IrMo3PtRu (Amm2), under uniaxial strain of +1.2% in the [001] direction by DFT (r2SCAN) -> density of states within about 0.4 eV of the Fermi energy 0.758 states/eV per atom, uniaxial stress σ (positive in tension) 3.846 GPa
zinc-blende SiSn, +0.75% equibiaxial strain in (111) by rMS-RPBEl -> directionally averaged hole effective mass (harmonic mean) 0.104 m_0, strain energy Es 1.315 meV/atom, mean in-plane stress σ∥ (positive = tensile) 1.065 GPa